Simulation summary

## ReO3-type WO3
GW (G0W0 from PBE) results
computed E_g^dir: 2.155 eV
experiment: WO3 (P21/c): smallest direct gap = 3.5 eV (direct optical gap, photoelectrochemical)